Bi1 Ca1 Li1 (space group #129) | r2SCAN+rVV10 | energy above competing phases: 23 meV/atom
VWC2 (space group P63/mmc) | r2SCAN | energy above competing phases: 30 meV/atom | states at Fermi level: 0.21 per eV per atom
Ca4 Fe1 O5 (space group #166) | r2SCAN+U+rVV10 | energy above competing phases: 29 meV/atom
O12 Tl6 U1 (space group #148) | r2SCAN | energy above competing phases: 1 meV/atom
MgIn₂S₄ (magnesium thioindate) (space group #156) | r2SCAN | energy above competing phases: 80 meV/atom
Br2 Cl4 Tc1 V1 (space group #5) | r2SCAN+U+rVV10 | energy above competing phases: -25 meV/atom
VO(AsO₄) (vanadyl arsenate) (space group #1) | r2SCAN+U | energy above competing phases: 6 meV/atom
Ba2NiFeO6 (space group P4/mmm) | r2SCAN | energy above competing phases: 160 meV/atom | states at Fermi level: 0.54 per eV per atom
Ba3SiO3 (space group Cmcm) | r2SCAN | energy above competing phases: 14 meV/atom
RbTlSe2 (space group I4/mcm) | r2SCAN+rVV10 | energy above competing phases: -49 meV/atom
As2 La1 Li1 Pt1 (space group #129) | r2SCAN | energy above competing phases: 92 meV/atom
Co2 Fe4 Ir1 Ni1 (space group #123) | r2SCAN | energy above competing phases: 61 meV/atom | states at Fermi level: 0.95 per eV per atom
VO₂F (vanadium dioxide fluoride) (space group #63) | r2SCAN+rVV10 | energy above competing phases: 38 meV/atom
In1 K1 S6 Sn2 (space group #12) | r2SCAN+rVV10 | energy above competing phases: 0 meV/atom
Cs5 F11 Ni2 Rb2 (space group #139) | r2SCAN | energy above competing phases: 3 meV/atom
N2 O5 S7 (space group #1) | r2SCAN+D4 | energy above competing phases: 299 meV/atom